Calculated properties

Cu1 F6 Rb1 [R-3] was studied in r²SCAN+D3(BJ), where its theoretical minimum direct band gap equals 1.289 eV.

Within MACE-MPA-0 (machine-learned potential), Cd1 Cs2 F6 Zn1 [I4/mmm] is found to have a volume of 17.3 Å³/atom.